[a calculation of effective masses (r²SCAN on HSE06's structure, without spin-orbit coupling)] AlGeSbO6 in No. 149: average effective mass of holes = 2.33 m_0, electron density-of-states effective mass = 0.27 m_0, electron effective mass in the lightest direction = 0.26 m_0, effective electron mass mn* in the direction of largest mass = 0.29 m_0, density of states effective mass of holes mdh = 6.68 m_0, effective hole mass mh* along the direction of smallest mass = 0.86 m_0
[PBEsol, from the optical spectrum] MgPt2ZnSn2 in No. 115, wavelength: 633, thickness: 10: intraband plasma frequency = 7.10 eV
[r2SCAN] Cs2LuCuBr6 in No. 225 (remark: without LO-TO splitting): top zone-centre optical mode = 184 cm^-1
[r2SCAN] Th2Tc3Al in No. 63: volume = 20 Å³/atom